First-principles data

r²SCAN run on alpha-BaCr2O7, (010) face, terminated by 2 O, with 4 O, 2 O and 2 Cr beneath, from the bulk band edges finished: electron affinity = 5.9 eV
r2SCAN+U run on NiF3 (nickel fluoride) (R-3, No. 148), (0001) face, terminated by half a layer of Ni, with 3 F beneath, from the bulk band edges (remark: The electron affinity lies outside the usual range, so it may be wrong) finished: electron affinity = 9.3 eV